Computed values

r2SCAN+rVV10 gives one Kr atom in amorphous organosilicate dielectric (SiCOH) with a CH2 bridge fraction of 0.25 (model composition Si32C16O48H32) (at rest in the deepest energy well of a single cell, centered 2.74 Å from the closest atom of the undisturbed matrix, with a closest contact of 2.86 Å between Kr and H) (remark: the glass is a bond-switching model) a highest harmonic normal-mode frequency of the gas species with the glass network fixed of 70 cm⁻¹, a 2nd highest harmonic frequency from the guest-only partial Hessian of 50 cm⁻¹ and a guest harm. vib. freq. (3rd highest, glass fixed) of 30 cm⁻¹. r2SCAN + Boltzmann transport with electron-phonon scattering gives L12 Tl3La (remark: this method missed its lab check on Hall coefficients for a constant mean free path) an ordinary RH (295 K, B → 0) of -3.10 ×10⁻¹⁰ m³/C and a μ_Hall (T = 295 K, e-ph scattering only) of 14 cm²/Vs. r2SCAN on r2SCAN+rVV10 geometries gives a free-standing (001) slab of polar orthorhombic (Pca21) ZrO2 with 2 cation layers (polar axis along c, F⁻ added to the positive face and F substituted for O on the negative face, 1 of each per 27 Å² cell, face polarity as cut) (remark: not checked against measurements; the film left that phase as it relaxed, and what it became depends on the search) an area-normalized excess energy ΔE/2A (average of both faces, relative to the crystal and free HF and H2O at 0 K) of 0.785 J/m², a total energy referenced to the monoclinic (P21/c) bulk crystal and isolated HF and H2O at T = 0 K of 704.1 meV per cation and a vacuum-level shift on going from the negatively to the positively polarised face of 0.87 eV. PBE0-D3(BJ)//ωB97X-D3(BJ) predicts that the polar dissociation of an isolated SiH3(NC4H8) molecule to SiH2(NC4H8)⁺ and H⁻ by electron impact (ligand: pyrrolidino) (remark: not checked against measurements) has a thermodynamic threshold (T = 0 K) of 9.22 eV.